DFT results

According to rev-vdW-DF2, the molybdenum zinc carbide Mo₂ZnC (R3̄m) has a V/N of 13.5 Å³/atom.

At the HSE06+D3(BJ) level, RuO4 (C2/c) (-3% biaxial strain in the (100) plane, other dimensions held) shows a calculated E_gap of 3.38 eV.